compound  space group  system  theory  remark  result
MoTe<sub>2</sub>  -  sheet, biaxial strain ε<sub>∥</sub> = +1.5%  MACE-MPA-0 (machine-learned potential)  -  strain energy 4.484 meV per atom; avg. in-plane σ<sub>2D</sub> (tension > 0) 1.236 N/m
NiCo<sub>2</sub>Pd  #25  -  r2SCAN meta-GGA  -  N(E) within ~0.2 eV of E<sub>F</sub> 0.981 states/eV per atom; average electron speed at the Fermi level 2.947 10⁵ m/s; electron spin polarization in an energy window around E<sub>F</sub> -70.62 %; highest spin magnetic moment among all atomic sites 2.030 Bohr magnetons
VTaO<sub>5</sub>  #11  -  r2SCAN meta-GGA  -  m<sub>h</sub>* (harmonic average over directions) 2.467 m0
TaTiC2  P-6m2  -  revTPSS  doubtful: it includes the strain energy of another functional's geometry  formation energy -0.20 eV/atom
Zr<sub>2</sub>SrBaO<sub>6</sub>  #123  (001) biaxial strain, ε = +0.75%  PET-MAD-S 1.6 (machine-learned potential)  -  volume 14.7 Å^3/atom
AlInSc<sub>2</sub>N<sub>4</sub>  #12  -  DFT (PBEsol)  -  Debye temperature from elastic constants 727.6 K
Sn3GeO4  Cm  -  rev-vdW-DF2  -  theoretical band-gap energy 1.37 eV
AlCu<sub>2</sub>Ti<sub>3</sub>  #59  +2.4% [010] uniaxial strain, lateral dimensions fixed  r2SCAN meta-GGA  -  N(E) within ~0.4 eV of E<sub>F</sub> 0.537 states/eV per atom
BiSbS3  -  sheet, +1.6% biaxial strain in its plane  DFT (PBE)  -  theoretical band-gap energy 0.71 eV
AlCu<sub>7</sub>Ag<sub>8</sub>  #156  -1.5% strain applied along the [11-20] axis  DFT (PBE)  -  a-axis lattice constant 2.823 Å; lattice constant c 35.70 Å; theoretical density 9.095 g/cc; ⟨d<sub>NN</sub>⟩ 2.686 Å; minimum first-shell coordination distance d<sub>min</sub> of Al 2.554 Å; longest Al bond length in the first coordination shell 2.823 Å
Zn<sub>2</sub>CaS<sub>2</sub>Se  #156  -  DFT (PBEsol)  -  volume 23.6 Å^3/atom
Ni<sub>2</sub>CoFe<sub>2</sub>  #107  -3.6% strain applied along the [001] axis  DFT (PBEsol)  doubtful  magnetization M 1.51 Bohr magnetons per atom